Computed values

HSE06 at r2SCAN's lattice predicts that N_i in monoclinic zirconium(IV) oxide [P21/c] (charge +3, C1 symmetry, local vibrational mode: the 2nd highest of 3, mainly a stretch of O-N) (remark: its lab check passed, but had no case like this) has a wave number within the harmonic approximation of 1344 cm-1.